Computed values

Formula  Space group  experiment  Functional  Result
AlAuSe₂  P6₃/mmc  -  GGA-PBE  C13 37.75 GPa; C33 248.0 GPa; C44 9.07 GPa; ν_H 0.336; aggregate compressional wave velocity V_P 3.666 km/s; v_t (polycrystal) 1.823 km/s
wurtzite aluminum phosphide  -  AlP (F-43m): microindentation hardness = 5.5 GPa  DFT-LDA  C13 44.40 GPa; C33 181.4 GPa; C44 38.76 GPa; ν_H 0.272; Vickers hardness H_V from an empirical formula 7.203 GPa; aggregate compressional wave velocity V_P 7.955 km/s